Q: What does r²SCAN give for ceria (CeO₂) (Fm3̄m, cubic)?
A: The formation energy is -3.7 eV/atom.
Measurements on CeO2 (Fm-3m) find a formation enthalpy of -1090 kJ/mol, or -3.766 eV/atom (cubic).

Task: estimate the r²SCANh result for InTaO3 (R-3).
Answer: formation energy -2.4 eV/atom

Q: What does r²SCAN give for ScSbS₃ (Pnma, orthorhombic)?
A: The formation energy is -1.2 eV/atom.

Q: What does r²SCAN+U give for LaCr₃O₆ (Pnma, orthorhombic)?
A: The formation energy is -2.7 eV/atom.

Q: What does r²SCAN+rVV10 give for MgP4 (P21/c)?
A: The formation energy is -0.4 eV/atom.

Task: estimate the r²SCAN result for Sc₃HfN₄ (Pm3̄m, cubic).
Answer: formation energy -2.2 eV/atom

Q: What does r²SCAN give for M-Nb2O5 (I4/mmm)?
A: The formation energy is -2.9 eV/atom.
Experimentally, Nb2O5 (phase not stated) has a formation enthalpy of -1940 kJ/mol (298 K).

Q: What does r²SCAN+rVV10 give for LiInGaGeSb (R3m, rhombohedral)?
A: The formation energy is -0.3 eV/atom.

Task: estimate the r²SCAN result for Co₄Sn₃Sb₆S₃ (R3̄, rhombohedral).
Answer: formation energy -0.2 eV/atom

Q: What does r²SCAN give for LiYF₄ (I4₁/a, tetragonal)?
A: The formation energy is -4.1 eV/atom.

Q: What does r²SCAN+U give for CrRhF6 (P312)?
A: The formation energy is -2.4 eV/atom.

Q: What does r²SCAN give for BaCu6Au2Te3 (P4mm)?
A: The formation energy is -0.3 eV/atom.